First-principles data

[r2SCAN+rVV10] cubic Na (110)/hexagonal Ru (0001) interface: ideal work of separation = 1.64 J m⁻², minimum interfacial distance = 2.85 angstrom, CPD = -2.26 eV